Y3CuSiS7 [P63], (20-21) surface by r2SCAN meta-GGA -> surface energy 0.8 J/m2
ZrTi2N [Cmmm], (100) surface by r2SCAN meta-GGA -> surface energy 2.0 J/m2
Hf3Pt3GaSn2 [Imm2], (101) surface by r2SCAN meta-GGA -> surface energy 1.7 J/m2
ScMnB2(101) [Pnma] by r2SCAN meta-GGA -> surface energy 2.1 J/m2